With r²SCAN, we obtain for In2AuAg3 in Cmmm an interband imaginary permittivity ε″ at 0.5 eV of 40, an interband imaginary permittivity ε″ at 0.75 eV of 36, an interband imaginary permittivity ε″ at 1 eV of 32, an interband imaginary permittivity ε″ at 1.25 eV of 25, an interband imaginary permittivity ε″ at 1.5 eV of 20 and an interband imaginary permittivity ε″ at 2 eV of 11.